{"formula": "ferroelectric orthorhombic zirconium(IV) oxide", "case": "rhenium substituting for zirconium (Re_Zr)", "xc": "DD-RSH-CAM", "remark": "a further charge may be stable", "max. stable charge state q [e]": 3, "minimum stable charge q_min [e]": -3}
{"formula": "cubic gallium monophosphide", "case": "iron interstitial defect (Feᵢ)", "xc": "HSE06 hybrid DFT", "remark": "a lower state may be missing; this method missed its lab check", "max. stable charge state q [e]": 2, "minimum stable charge q_min [e]": 0.00}
{"formula": "C", "sg": "Fd-3m", "case": "F on C's site", "xc": "r2SCAN with HSE06 band edges", "remark": "a lower state may be missing; a further charge may be stable", "max. stable charge state q [e]": 1}
{"formula": "alpha-germanium(II) telluride", "case": "carbon substituting for tellurium (C_Te)", "xc": "DD-RSH-CAM", "remark": "a further charge may be stable; this method missed its lab check", "max. stable charge state q [e]": 0.00, "minimum stable charge q_min [e]": -2}
{"formula": "zinc-blende Ge₀.₅Si₀.₅", "sg": "F4̄3m", "case": "copper interstitial defect (Cuᵢ)", "xc": "HSE06 hybrid DFT", "remark": "a lower state may be missing; this method missed its lab check", "max. stable charge state q [e]": 1, "minimum stable charge q_min [e]": 0.00}
{"formula": "2H-MoS2", "sg": "P63/mmc", "case": "Ge on Mo's site", "xc": "r2SCAN+rVV10 with HSE06 band edges", "max. stable charge state q [e]": 0.00, "minimum stable charge q_min [e]": -2}
{"formula": "c-elemental silicon", "case": "substitutional cadmium impurity (Cd_Si)", "xc": "DD-RSH-CAM", "max. stable charge state q [e]": 1}
{"formula": "sinoite (disilicon dinitride oxide)", "case": "indium substituting for silicon (In_Si)", "xc": "r2SCAN with HSE06 band edges", "remark": "a further charge may be stable; this method missed its lab check", "max. stable charge state q [e]": 0.00, "minimum stable charge q_min [e]": -3}
{"formula": "As on S's site in free-standing monolayer 1T-ZrS2", "xc": "HSE06 hybrid DFT", "remark": "a further charge may be stable", "upper limit of the stable charge-state range [e]": 2, "most negative thermodynamically stable charge [e]": -1}
{"formula": "wurtzite BeO", "sg": "P63mc", "case": "Li on Be's site", "xc": "r2SCAN with HSE06 band edges", "remark": "a further charge may be stable; this method missed its lab check", "max. stable charge state q [e]": 0.00, "minimum stable charge q_min [e]": -1}
{"formula": "rutile TiO2", "sg": "P42/mnm", "case": "Y on Ti's site", "xc": "DD-RSH-CAM", "remark": "this method missed its lab check", "max. stable charge state q [e]": 1, "minimum stable charge q_min [e]": -1}
{"formula": "4H-carborundum", "sg": "P6₃mc", "case": "beryllium substituting for carbon (Be_C), substitutional site 2a, coordination number 4 with Si ligands, mean bond length at the site 1.89 Å", "xc": "r2SCAN with HSE06 band edges", "remark": "a further charge may be stable", "max. stable charge state q [e]": 4, "minimum stable charge q_min [e]": -2}
{"formula": "β-Ga2O3", "sg": "C2/m", "case": "F on O's site, on the 4i site with 3 Ga neighbours at a mean 1.91 Å", "xc": "DD-RSH-CAM", "remark": "this method missed its lab check", "max. stable charge state q [e]": 1, "minimum stable charge q_min [e]": 0.00}
{"formula": "YAl₃N₄", "sg": "Cm", "case": "germanium substituting for yttrium (Ge_Y), ordered phase of the alloy", "xc": "DD-RSH-CAM", "remark": "this method missed its lab check", "max. stable charge state q [e]": 1, "minimum stable charge q_min [e]": 0.00}
{"formula": "dysprosium sesquioxide", "sg": "Ia3̄", "case": "zirconium substituting for dysprosium (Zr_Dy), substitutional site 8a, coordination number 6 with O ligands, mean bond length at the site 2.28 Å", "xc": "r2SCAN with HSE06 band edges", "remark": "a further charge may be stable; this method missed its lab check", "max. stable charge state q [e]": 1, "minimum stable charge q_min [e]": 0.00}
{"formula": "bixbyite diindium trioxide", "case": "nickel interstitial defect (Niᵢ)", "xc": "r2SCAN with HSE06 band edges", "remark": "a lower state may be missing; a charge may not be stable; the carriers may be the host's own; a further charge may be stable", "max. stable charge state q [e]": 4}